First-principles data

Within GGA-PBEsol, rhombohedral ordered Sn0.7Si0.3 (R3m, rhombohedral) is found to have a lowest zone-center optical phonon frequency (negative if imaginary) of 28.19 cm-1.